DFT results

formula & symmetry & functional & shear modulus [GPa] & Young's modulus [GPa] & experiment \\
\hline
TiGaGe & P4/nmm & DFT-r2SCAN & 64 & 159 & - \\
RbF·H$_2$O & Pmma & DFT-r2SCAN & 9 & 24 & - \\
Al2BiSb & Pmc21 & DFT-r2SCAN & 29 & 72 & - \\
InSnTe2 & R-3m & DFT-r2SCAN & 16 & 43 & - \\
strontium fluoroberyllate & I4$_1$/a & DFT-r2SCAN & 34 & 89 & - \\
(NH$_4$)$_2$C$_2$O$_4$·H$_2$O & Pba2 & r2SCAN+rVV10 & 9 & 24 & - \\
Na$_2$B$_4$N$_5$H & Pnma & DFT-PBEsol & 35 & 89 & - \\
Li$_2$Ni$_2$Ga$_2$Si & R$\bar{3}$m & DFT-PBEsol & 60 & 152 & - \\
ZrTe2 & Fd-3m & r2SCAN+D4 & 19 & 47 & - \\
3C-silicon carbide & - & DFT-r2SCAN & 203 & 469 & shear modulus 186 GPa (β), Young's modulus 440 GPa (3C) \\
Ti9W2O24 & P21 & r2SCAN+U & 94 & 237 & - \\
Ti$_3$Ru$_5$B$_2$ & P4/mbm & DFT-r2SCAN & 130 & 333 & - \\